Calculated properties

compound  system  method  remark  result
Si(110), with one H on each top Si atom  etch step F2(g) → F (on the site's neighbour Si) + F (on the site's own Si), with the surface's Si-Si parted (the first reaction of F2 near the Si-Si back bond of (*Si)(*SiH)SiF2; once the site has reacted with 1 HF), 1.25 nm² cell  transition-state theory on rev-vdW-DF2//r2SCAN+rVV10  r2SCAN+rVV10 missed its lab check on barriers; another bond may react more easily; the saddle may be that of another motion  log10 of the reaction rate per free site in s⁻¹ from the gas phase at 1 Torr and 25 °C 4.7; log10 of the reaction rate per free site in s⁻¹ from the gas phase at 1 Torr and 250 °C 4.4; log10 of the reaction rate per free site in s⁻¹ from the gas phase at 1 Torr and 600 °C 4.4
α-cristobalite SiO2(101) slab with 4.9 single Si–OH groups per square nanometer of surface  reaction B-O-H* + AlMe3 → B-O-AlMe2* + CH4 (next cycle's ligand exchange; following O-H* + BCl3 → O-BCl2* + HCl and then O-BCl2* + H2O → O-BCl(OH)* + HCl and then O-BCl(OH)* + H2O → O-B(OH)2* + HCl; the grafted B is bonded to one O of the surface), 1.63 nm² cell  transition-state theory on HSE06-D3(BJ)//r2SCAN+rVV10  r2SCAN+rVV10 missed its lab check on barriers  log10 of the reaction rate per free site (s⁻¹) from the gas phase at 1 Torr and 200 °C 4.8; log10 of the reaction rate per free site (s⁻¹) from the gas phase at 1 Torr and 300 °C 4.0; log10 of the reaction rate per free site (s⁻¹) from the gas phase at 1 Torr and 400 °C 3.4; base-10 logarithm of the forward reaction rate constant (s⁻¹) from the adsorbed complex at 100 °C 5.0; base-10 logarithm of the forward reaction rate constant (s⁻¹) from the adsorbed complex at 200 °C 6.7; base-10 logarithm of the forward reaction rate constant (s⁻¹) from the adsorbed complex at 300 °C 7.9
hydrogen-terminated germanium (111) with one Ge-H bond per top-layer atom  etch step (*Ge)GeH2F + HF(g) → *GeH + GeH2F2(g) (HF breaking the last Ge-Ge back bond), 1.25 nm² cell  transition-state theory on HSE06-D3(BJ)//r2SCAN+rVV10  r2SCAN+rVV10 missed its lab check on barriers  log10 of the reaction rate per free site in s⁻¹ from the gas phase at 1 Torr and 25 °C -22.4; log10 of the reaction rate per free site in s⁻¹ from the gas phase at 1 Torr and 250 °C -11.6; log10 of the reaction rate per free site in s⁻¹ from the gas phase at 1 Torr and 600 °C -5.8; log10 k (k in s⁻¹, reaction from the adsorbed state, 25 °C) -18.6; log10 k (k in s⁻¹, reaction from the adsorbed state, 250 °C) -5.5; log10 k (k in s⁻¹, reaction from the adsorbed state, 600 °C) 1.5
β-Si3N4(0001) with 6.0 NH2 and 6.0 NH per nm²  etch step (*N)2(*NH)TiF + HF(g) → (*N)2TiF2···*NH2 (HF adding across the Ti-N back bond (to *NH); Ti in place of the reacting Si atom), 1.50 nm² cell  transition-state theory on r2SCAN+rVV10  this method missed its lab check on barriers  log10 of the reaction rate per free site in s⁻¹ from the gas phase at 1 Torr and 250 °C 3.2; log10 of the reaction rate per free site in s⁻¹ from the gas phase at 1 Torr and 600 °C 3.1; log10 k (k in s⁻¹, reaction from the adsorbed state, 25 °C) 1.2; log10 k (k in s⁻¹, reaction from the adsorbed state, 250 °C) 6.2; log10 k (k in s⁻¹, reaction from the adsorbed state, 600 °C) 8.8
ScF3(100) at its sixfold site  ligand transfer F* + Al(CH3)3 → CH3* + AlF(CH3)2, which hands CH3 to a top Sc atom (originally bonded to 6 F), 1.62 nm² cell  transition-state theory on RPBE//r2SCAN+rVV10  r2SCAN+rVV10 missed its lab check on barriers; a higher saddle may lie on the way; a lower path may exist; the products lie above the transition state  log10 of the reaction rate per free site (s⁻¹) from the gas at 1 Torr and 350 °C -6.2; log10 of the surface reaction rate constant in s⁻¹ at 150 °C, from the adsorbed state 3.7; log10 of the surface reaction rate constant in s⁻¹ at 250 °C, from the adsorbed state 5.2; log10 of the surface reaction rate constant in s⁻¹ at 350 °C, from the adsorbed state 6.3
Si0.5Ge0.5(100)-(2×1), with one Cl on each dimer atom  etch step (*Si)GeCl3 + Cl(g) → *Si• + GeCl4(g) (Cl• breaking the last Ge-Si back bond, from the Ge side; once the site has reacted with 2 Cl2), at a site where one Ge atom starts bonded to Cl at 2.17, Cl at 2.18, Cl at 2.19, Si at 2.53 Å, 1.22 nm² cell  transition-state theory on r2SCAN+rVV10  this method missed its lab check on barriers; a lower path may exist; includes the strain of a crowded layer; one random arrangement of the alloy; semilocal DFT tends to lower or remove radicals' barriers; without the halogen atom's spin-orbit coupling  log10 of the reaction rate per free site (s⁻¹) from the gas at 1 Torr and 25 °C 2.9; log10 of the reaction rate per free site (s⁻¹) from the gas at 1 Torr and 250 °C 3.5; log10 of the reaction rate per free site (s⁻¹) from the gas at 1 Torr and 600 °C 3.9
hydroxylated α-Al2O3(0001) surface with 15.3 nm⁻² of bridging OH  reaction O-AlMeCl* + N2O → O-AlCl(OMe)* + N2 (oxidant's insertion; following O-H* + AlMe2Cl → O-AlMeCl* + CH4; the grafted Al is bonded to one O and two OH of the surface), 1.37 nm² cell  transition-state theory on HSE06-D3(BJ)//r2SCAN+rVV10  not checked against measurements  log10 of the reaction rate per free site (s⁻¹) from the gas phase at 1 Torr and 100 °C -20.1; log10 of the reaction rate per free site (s⁻¹) from the gas phase at 1 Torr and 200 °C -15.4; log10 of the reaction rate per free site (s⁻¹) from the gas phase at 1 Torr and 300 °C -12.3; log10 of the reaction rate per free site (s⁻¹) from the gas phase at 1 Torr and 400 °C -10.2; base-10 logarithm of the forward reaction rate constant (s⁻¹) from the adsorbed complex at 100 °C -14.8; base-10 logarithm of the forward reaction rate constant (s⁻¹) from the adsorbed complex at 200 °C -9.2
uncovered Cu(111) surface  reaction N2H4 → NH2* + NH2* (dissociative adsorption), 0.88 nm² cell  transition-state theory on r2SCAN+rVV10  this method missed its lab check on barriers  log10 of the reaction rate per free site in s⁻¹ from the gas at 1 Torr and 200 °C 3.8; log10 of the reaction rate per free site in s⁻¹ from the gas at 1 Torr and 300 °C 3.6; log10 of the reaction rate per free site in s⁻¹ from the gas at 1 Torr and 400 °C 3.5; log10 of the surface reaction rate constant in s⁻¹, starting from the adsorbed state, at 100 °C 3.3; log10 of the surface reaction rate constant in s⁻¹, starting from the adsorbed state, at 200 °C 5.5; log10 of the surface reaction rate constant in s⁻¹, starting from the adsorbed state, at 300 °C 6.9
fluorinated w-ZnO(10-10) (11.9 F/nm²)  ligand transfer F* + SiH2Cl2 → Cl* + SiH2FCl, which hands Cl to a top Zn atom (originally bonded to 4 F and 1 O), 1.34 nm² cell  transition-state theory on RPBE//r2SCAN+rVV10  r2SCAN+rVV10 missed its lab check on barriers; the surface is metastable, as it has a lower form  log10 of the reaction rate per free site (s⁻¹) from the gas at 1 Torr and 150 °C -12.1; log10 of the reaction rate per free site (s⁻¹) from the gas at 1 Torr and 250 °C -9.6; log10 of the reaction rate per free site (s⁻¹) from the gas at 1 Torr and 350 °C -7.9
β-ZrF4(-111) surface  ligand transfer F* + SiBr4 → Br* + SiFBr3, which hands Br to a top Zr atom (originally bonded to 6 F), 1.80 nm² cell  transition-state theory on r2SCAN+rVV10  this method missed its lab check on barriers  log10 of the reaction rate per free site (s⁻¹) from the gas at 1 Torr and 150 °C -5.5; log10 of the reaction rate per free site (s⁻¹) from the gas at 1 Torr and 250 °C -4.5; log10 of the reaction rate per free site (s⁻¹) from the gas at 1 Torr and 350 °C -3.8; log10 of the surface reaction rate constant in s⁻¹ at 150 °C, from the adsorbed state 1.0; log10 of the surface reaction rate constant in s⁻¹ at 250 °C, from the adsorbed state 3.0; log10 of the surface reaction rate constant in s⁻¹ at 350 °C, from the adsorbed state 4.3
Cl-passivated Ge(001)-(2×1)  reaction P(SiH3)3(g) + Cl* → P(SiH3)2* + SiH3Cl(g) (exchange with a surface group; the two bonds swap partners) at a surface Sn atom next to Ge, 2.56 nm² cell  transition-state theory on ωB97M-V//r2SCAN+rVV10  not checked against measurements  log10 of the reaction rate per free site in s⁻¹ from the gas at 1 Torr and 300 °C -2.2; log10 of the reaction rate per free site in s⁻¹ from the gas at 1 Torr and 400 °C -1.9; log10 of the reaction rate per free site in s⁻¹ from the gas at 1 Torr and 500 °C -1.8; log10 of the surface reaction rate constant in s⁻¹, starting from the adsorbed state, at 300 °C 6.1; log10 of the surface reaction rate constant in s⁻¹, starting from the adsorbed state, at 400 °C 7.0; log10 of the surface reaction rate constant in s⁻¹, starting from the adsorbed state, at 500 °C 7.7
amorphous InGaZnO4 surface with an OH density of 6.9 nm⁻²  reaction O-SiHCl2* + H2O → O-SiHCl(OH)* + HCl (co-reactant's ligand exchange; following O-H* + SiHCl3 → O-SiHCl2* + HCl; the grafted Si is bonded to one O of the surface), 1.16 nm² cell  transition-state theory on ωB97M-V//r2SCAN+rVV10  r2SCAN+rVV10 missed its lab check on barriers; a higher saddle may lie on the way; a lower path may exist; one patch of a glass that a learned potential made  log10 of the reaction rate per free site in s⁻¹ from the gas at 1 Torr and 100 °C -4.8; log10 of the reaction rate per free site in s⁻¹ from the gas at 1 Torr and 200 °C -3.6; log10 of the reaction rate per free site in s⁻¹ from the gas at 1 Torr and 300 °C -2.8; log10 of the reaction rate per free site in s⁻¹ from the gas at 1 Torr and 400 °C -2.2; log10 of the surface reaction rate constant in s⁻¹, starting from the adsorbed state, at 100 °C -2.3; log10 of the surface reaction rate constant in s⁻¹, starting from the adsorbed state, at 200 °C 0.7
4H-SiC(0001), with one H on each top Si atom  etch step (*C)3Si• + CH2F2(g) → (*C)3SiF + CH2F(g) (the dangling bond taking F from CH2F2), 0.98 nm² cell  transition-state theory on r2SCAN+rVV10  this method missed its lab check on barriers; on the hexagonally stacked one of this polytype's two terraces; semilocal DFT tends to lower or remove radicals' barriers  log10 of the reaction rate per free site in s⁻¹ from the gas phase at 1 Torr and 25 °C -8.0; log10 of the reaction rate per free site in s⁻¹ from the gas phase at 1 Torr and 250 °C -3.2; log10 of the reaction rate per free site in s⁻¹ from the gas phase at 1 Torr and 600 °C -0.4; log10 k (k in s⁻¹, reaction from the adsorbed state, 25 °C) 0.1
bare InAs(110)  etch step *InCl + HCl(g) → *InCl-Cl + H (on 1 As), where Cl is shared with In (HCl splitting its H-Cl bond; once the site has reacted with 1 HCl), 1.57 nm² cell  transition-state theory on r2SCAN+rVV10  not checked against measurements; a barrierless path may exist; the molecule first splits at other atoms  log10 of the reaction rate per free site in s⁻¹ from the gas phase at 1 Torr and 600 °C 4.7; log10 of the rate constant in per second for surmounting the barrier from an intermediate at 25 °C 0.4; log10 of the rate constant in per second for surmounting the barrier from an intermediate at 250 °C 5.5; log10 of the rate constant in per second for surmounting the barrier from an intermediate at 600 °C 8.2
(01-12) face of α-AlF3 after addition of one AlF3 formula unit  ligand transfer F* + SOCl2 → Cl* + SOFCl, which hands Cl to the added Al atom (originally bonded to 5 F), 1.92 nm² cell  transition-state theory on HSE06-D3(BJ)//r2SCAN+rVV10  r2SCAN+rVV10 missed its lab check on barriers; a lower path may exist; the barrier may be largely the molecule's release from another site  log10 of the reaction rate per free site (s⁻¹) from the gas at 1 Torr and 350 °C -10.2; log10 of the surface reaction rate constant in s⁻¹ at 150 °C, from the adsorbed state -19.4; log10 of the surface reaction rate constant in s⁻¹ at 250 °C, from the adsorbed state -13.1; log10 of the surface reaction rate constant in s⁻¹ at 350 °C, from the adsorbed state -8.8
diamond (111) (H-terminated apart from the reacting site)  reaction H(g) + CH3* → CH4(g) (abstraction by a radical) at a surface C atom, a neighbouring C bears H, 0.88 nm² cell  transition-state theory on ωB97M-V//r2SCAN+rVV10  r2SCAN+rVV10 missed its lab check on barriers  log10 of the reaction rate per free site in s⁻¹ from the gas at 1 Torr and 700 °C -1.9; log10 of the reaction rate per free site in s⁻¹ from the gas at 1 Torr and 900 °C -0.6; log10 of the reaction rate per free site in s⁻¹ from the gas at 1 Torr and 1100 °C 0.3
otherwise H-terminated Ge(001)-(2×1)  reaction SiHCl3(g) → SiHCl2* + Cl* (dissociative adsorption; SiHCl2 goes to the Ge atom and Cl to the B atom) at the two atoms of one dimer (bare Ge and bare B), 2.56 nm² cell  transition-state theory on RPBE//r2SCAN+rVV10  r2SCAN+rVV10 missed its lab check on barriers  log10 of the reaction rate per free site in s⁻¹ from the gas at 1 Torr and 300 °C -6.3; log10 of the reaction rate per free site in s⁻¹ from the gas at 1 Torr and 400 °C -5.2; log10 of the reaction rate per free site in s⁻¹ from the gas at 1 Torr and 500 °C -4.4
bare nickel (100) facet  etch step CH3F(g) → CH3 (on 2 Ni) + F (on 2 Ni) (CH3F breaking its C-F bond), 0.96 nm² cell  transition-state theory on RPBE//r2SCAN+rVV10  not checked against measurements; a lower path may exist  log10 of the reaction rate per free site (s⁻¹) from the gas at 1 Torr and 25 °C -18.9; log10 of the reaction rate per free site (s⁻¹) from the gas at 1 Torr and 250 °C -9.2; log10 of the reaction rate per free site (s⁻¹) from the gas at 1 Torr and 600 °C -3.8
bare Au(111)  etch step CH3Cl(g) → CH3 (on 1 Au) + Cl (on 3 Au) (CH3Cl breaking its C-Cl bond), 1.16 nm² cell  transition-state theory on RPBE//r2SCAN+rVV10  not checked against measurements  log10 of the reaction rate per free site (s⁻¹) from the gas at 1 Torr and 25 °C -31.9; log10 of the reaction rate per free site (s⁻¹) from the gas at 1 Torr and 250 °C -17.0; log10 of the reaction rate per free site (s⁻¹) from the gas at 1 Torr and 600 °C -8.8